First-principles data

Q: What does RPBE on rescaled r2SCAN geometries give for Br bound to the Al vacancy in ruthenium monoaluminide (Pm-3m, #221) (bromine with 8 Ru and 6 Al in its coordination shell) (remark: not checked against measurements; the small cell strains the interstitial, raising its energy; the lone vacancy reconstructs, with one Ru atom moved from its own site to a site of Al)?
A: The binding energy of interstitial Br to the vacancy (positive if they attract, without zero-point energy) is 6.04 eV and the binding energy of interstitial Br to the vacancy (positive if they attract, with zero-point energy from r2SCAN) is 6.06 eV.

Task: estimate the r2SCAN with HSE06 band edges result for an iron-on-silicon substitution in hafnon (hafnium(IV) silicate) (remark: less sure for a partly filled d or f shell; the host's gap may be too narrow; this method missed its lab check).
Answer: transition level above valence band (+2/+1) 0.62 eV, transition level below conduction band (+2/+1) 6.62 eV, transition level above valence band (+1/0) 1.62 eV, transition level below conduction band (+1/0) 5.62 eV, transition level above valence band (0/-1) 2.41 eV and transition level below conduction band (0/-1) 4.83 eV

Task: estimate the r2SCAN on HSE06 geometries result for a rhenium-on-aluminum substitution in alpha-aluminum(III) oxide (charge -1, spin 1/2, about C1 symmetry, nucleus: Al with 6 O at 1.81 to 2.00 Å, 3.28 Å from the atom with the most spin).
Answer: quadrupole coupling eQVzz/h of ²⁷Al -3.91 MHz and net spin on the atom (in its Voronoi cell) 0.003 electrons

Q: What does r2SCAN+rVV10 give for polar o-HfO₂ with 12.5% of the cations replaced by Eu and 3.12% of the O sites left vacant as compensation (zero stress, single Hf₂₈Eu₄O₆₂ SQS, homogeneous polarization switching via Pbcm, O ions crossing the cation planes)?
A: The mean travel of the anions relative to the cations is 0.754 Å and the effective charge of an anion over its travel is -2.02 e.

Q: What does ωB97X-D3(BJ) give for Al(CH₃CH(CH₃)O)(CH₃)₂(g) + CH₃SH(g) → Al(CH₃CH(CH₃)O)(CH₃S)(CH₃)(g) + CH₄(g)?
A: The Al-C distance (reacting bond in the first reactant) is 1.95 Å, the Al-C Mayer bond order (reacting bond in the first reactant) is 1.08, the Hirshfeld charge on the Al in the first reactant is 0.61 e, the H-S distance (reacting bond in the second reactant) is 1.34 Å and the H-S Mayer bond order (reacting bond in the second reactant) is 0.98.

Task: estimate the PBEsol on rescaled r2SCAN geometries result for an extra H atom in amorphous Ru37Ta37N26 (mean over cells, most stable site half filled in equilibrium with ideal H2 gas) (remark: not checked against measurements; a learned potential made the glass).
Answer: log10 of the gas pressure in bar (25 °C) -7.5, log10 of the gas pressure in bar (100 °C) -4.7 and log10 of the gas pressure in bar (400 °C) 0.5

Q: What does rev-vdW-DF2 give for SiHCl₃ on Co/Si-terminated CoSi(100) with 20.5 preadsorbed Co atoms/nm² (supercell area of 1.17 nm²) (remark: it may split as it lands)?
A: The shortest bond from adsorbate Cl to surface Co is 2.42 Å, the longest Cl-Si bond length within the adsorbate is 2.08 Å and the Si-H bond length within the adsorbate is 1.48 Å.

Q: What does HSE06 (partly with r2SCAN force constants) + T-matrix give for a gallium-on-aluminum substitution in wurtzite aluminium nitride (charge state q = 0) (remark: not checked against measurements)?
A: The lowest resonant phonon-scattering frequency (sharp or broad, from the scattering phase shifts) is 5.9 THz.